Calculated properties

formula; system; theory; remark; result
gas-phase reaction Hf(CH2tBu)Cl3 → HfCl3 + CH2tBu; -; a collision-limit estimate on PBE0-D3(BJ); not checked against measurements; "log10 of an upper bound on the high-pressure rate constant in s⁻¹ (200 °C) -13.6; log10 of an upper bound on the high-pressure rate constant in s⁻¹ (300 °C) -7.8; log10 of an upper bound on the high-pressure rate constant in s⁻¹ (400 °C) -3.7"
the gas-phase reaction [InMe2(SMe)]2 → 2 InMe2(SMe); -; a collision-limit estimate on ωB97M-V//PBE0-D3(BJ); not checked against measurements; "log10 of an upper bound on the high-pressure rate constant in s⁻¹ (200 °C) 2.9; log10 of an upper bound on the high-pressure rate constant in s⁻¹ (300 °C) 5.9; log10 of an upper bound on the high-pressure rate constant in s⁻¹ (400 °C) 7.9"
gas-phase reaction Si(NHMe)(NMe2)3 → Si(NMe2)3 + NHMe; -; a collision-limit estimate on r2SCAN-D4//PBE0-D3(BJ); not checked against measurements; "log10 of an upper bound on the high-pressure rate constant in s⁻¹ (200 °C) -23.7; log10 of an upper bound on the high-pressure rate constant in s⁻¹ (300 °C) -16.1; log10 of an upper bound on the high-pressure rate constant in s⁻¹ (400 °C) -10.7"
gas-phase reaction P(SiH3)Cl2 → PCl2 + SiH3; -; a collision-limit estimate on ωB97M(2)//PBE0-D3(BJ); not checked against measurements; "log10 of an upper bound on the high-pressure rate constant in s⁻¹ (200 °C) -10.1; log10 of an upper bound on the high-pressure rate constant in s⁻¹ (300 °C) -5.2; log10 of an upper bound on the high-pressure rate constant in s⁻¹ (400 °C) -1.8"
gas-phase reaction InF3(PH3) → InF3 + PH3; -; a collision-limit estimate on ωB97M-V//PBE0-D3(BJ); not checked against measurements; "log10 of an upper bound on the high-pressure rate constant in s⁻¹ (200 °C) 7.8; log10 of an upper bound on the high-pressure rate constant in s⁻¹ (300 °C) 9.4; log10 of an upper bound on the high-pressure rate constant in s⁻¹ (400 °C) 10.4"
gas-phase reaction Si(NCO)(NMe2)3 → Si(NMe2)3 + NCO; -; a collision-limit estimate on CCSD(T)//PBE0-D3(BJ); not checked against measurements; "log10 of an upper bound on the high-pressure rate constant in s⁻¹ (200 °C) -39.3; log10 of an upper bound on the high-pressure rate constant in s⁻¹ (300 °C) -29.0; log10 of an upper bound on the high-pressure rate constant in s⁻¹ (400 °C) -21.8"
gas-phase reaction SeH(NiPr2) → SeH + NiPr2; -; a collision-limit estimate on PBE0-D3(BJ); not checked against measurements; "log10 of an upper bound on the high-pressure rate constant in s⁻¹ (200 °C) -2.2; log10 of an upper bound on the high-pressure rate constant in s⁻¹ (300 °C) 1.3; log10 of an upper bound on the high-pressure rate constant in s⁻¹ (400 °C) 3.8"
gas-phase reaction Si(SiMe3)F3 → SiF3 + SiMe3; -; a collision-limit estimate on PBE0-D3(BJ); not checked against measurements; "log10 of an upper bound on the high-pressure rate constant in s⁻¹ (200 °C) -19.4; log10 of an upper bound on the high-pressure rate constant in s⁻¹ (300 °C) -12.7; log10 of an upper bound on the high-pressure rate constant in s⁻¹ (400 °C) -7.9"
gas-phase reaction Ir(MeCp)(chd) → Ir(MeCp) + chd; chd: 1,3-cyclohexadiene; a collision-limit estimate on r2SCAN-D4//PBE0-D3(BJ); not checked against measurements; "log10 of an upper bound on the high-pressure rate constant in s⁻¹ (200 °C) -28.8; log10 of an upper bound on the high-pressure rate constant in s⁻¹ (300 °C) -20.0; log10 of an upper bound on the high-pressure rate constant in s⁻¹ (400 °C) -13.9"
gas-phase reaction [ZnMe(NMe2)]2 → 2 ZnMe(NMe2); -; a collision-limit estimate on PBE0-D3(BJ); not checked against measurements; "log10 of an upper bound on the high-pressure rate constant in s⁻¹ (200 °C) 5.1; log10 of an upper bound on the high-pressure rate constant in s⁻¹ (300 °C) 7.4; log10 of an upper bound on the high-pressure rate constant in s⁻¹ (400 °C) 9.1"
gas-phase reaction [MgI2]2 → 2 MgI2; -; a collision-limit estimate on ωB97M-V//PBE0-D3(BJ); not checked against measurements; "log10 of an upper bound on the high-pressure rate constant in s⁻¹ (200 °C) 1.8; log10 of an upper bound on the high-pressure rate constant in s⁻¹ (300 °C) 4.4; log10 of an upper bound on the high-pressure rate constant in s⁻¹ (400 °C) 6.3"
gas-phase reaction SnH3(iPr) → SnH3 + iPr; -; a collision-limit estimate on PBE0-D3(BJ); not checked against measurements; "log10 of an upper bound on the high-pressure rate constant in s⁻¹ (200 °C) -7.8; log10 of an upper bound on the high-pressure rate constant in s⁻¹ (300 °C) -3.2; log10 of an upper bound on the high-pressure rate constant in s⁻¹ (400 °C) 0.1"
the gas-phase reaction [MgH2]2 → 2 MgH2; -; a collision-limit estimate on CCSD(T)//PBE0-D3(BJ); not checked against measurements; "log10 of an upper bound on the high-pressure rate constant in s⁻¹ (200 °C) 1.1; log10 of an upper bound on the high-pressure rate constant in s⁻¹ (300 °C) 3.6; log10 of an upper bound on the high-pressure rate constant in s⁻¹ (400 °C) 5.4"
gas-phase reaction RuF2 → RuF + F; -; a collision-limit estimate on CCSD(T)//PBE0-D3(BJ); "not checked against measurements; spin-orbit coupling is treated only roughly"; "log10 of an upper bound on the high-pressure rate constant in s⁻¹ (200 °C) -41.5; log10 of an upper bound on the high-pressure rate constant in s⁻¹ (300 °C) -31.4; log10 of an upper bound on the high-pressure rate constant in s⁻¹ (400 °C) -24.2"
gas-phase reaction LaCl3(NMe3) → LaCl3 + NMe3; -; a collision-limit estimate on ωB97M-V//PBE0-D3(BJ); not checked against measurements; "log10 of an upper bound on the high-pressure rate constant in s⁻¹ (200 °C) 3.2; log10 of an upper bound on the high-pressure rate constant in s⁻¹ (300 °C) 5.9; log10 of an upper bound on the high-pressure rate constant in s⁻¹ (400 °C) 7.8"
gas-phase reaction [BH2(NMe2)]2 → 2 BH2(NMe2); -; a collision-limit estimate on CCSD(T)//PBE0-D3(BJ); not checked against measurements; "log10 of an upper bound on the high-pressure rate constant in s⁻¹ (200 °C) 10.8; log10 of an upper bound on the high-pressure rate constant in s⁻¹ (300 °C) 12.4"